PET-OMat-S (machine-learned potential) predicts that Ta2Nb2Mn (space group I4/mmm) has a bulk modulus of 198 GPa. LDA gives L10 VPt a density of states within about 0.2 eV of the Fermi level of 0.709 states/eV per atom and a mean Fermi velocity of 4.541 10⁵ m/s. r²SCAN+D3(BJ) gives an ultrathin sheet of monoclinic ZrV2SnSe8 (space group No. 5) (1 layer) a formation energy of -0.76 eV/atom. PBEsol predicts that Au at a substitutional site (AuGe) (site 1 of 2) in tetragonal Ge (space group No. 96) (1 in 48) has a substitution energy of 1.03 eV. LDA predicts that B on the N site (B(N)) (next to 3 Mo and 3 V) in trigonal V3Mo5N8 (space group No. 164) (1 in 16) (remark: doubtful: it includes the strain energy of another functional's geometry) has a substitution energy of 2.14 eV. r²SCAN predicts that a neutral In-site vacancy (VIn) in tetragonal ordered In0.5Al0.5Sb (space group No. 115) (32-atom cell, from the pure elements) has a formation energy of 2.80 eV. HSE06 gives the (10-10) surface of Y3PdAl5 (space group P-62m) (12.1 Å film) a calculated band gap of 0.00 eV. PBEsol predicts that neutral interstitial Pd (Pd(i)) in orthorhombic Sr3Pd4Sb4 (space group No. 71) (33-atom cell) has a density of states within about 0.4 eV of the Fermi level of 0.439 states/eV per atom. r²SCAN gives orthorhombic Nb2C (space group No. 62) a lattice constant a of 10.97 Å, a lattice constant b of 3.093 Å, a lattice constant c of 4.977 Å, a density of 7.780 g/cm³, a mean distance to the nearest neighbour of 2.180 Å and a shortest distance between two atoms of 2.180 Å. Experimentally, Nb2C (Fe2N type, P63/mmc) has a density of 7800 kg/m³. PBEsol predicts that a (100) surface slab of Pd2Au3In2 (about 9 Å thick (on the ordered crystal's own axes), with Ag for the outermost Pd) has a work function of 4.36 eV. PBEsol predicts that neutral Ni on the Si site (NiSi) (next to 3 Si and 4 Ti) in monoclinic TiNiSi4 (space group No. 12) (36-atom cell) has a density of states within about 0.4 eV of the Fermi level of 0.394 states/eV per atom. r²SCAN gives the (100) surface of TiCoPtGa (space group I-4m2) (3.9 Å film) a work function of 4.32 eV.